Calculated properties

antifluorite Mg$_{2}$Ge was studied in rMS-RPBEl, where its calculated smallest direct gap equals 1.174 eV. Measurements on Mg2Ge (Fm-3m) find a smallest direct gap of 1.64 eV. Hg1 Mg4 Se1 Te4 in Cm, no. 8 (pressure: 4.5 GPa) was studied in B1WC, where its calculated smallest direct gap equals 2.406 eV.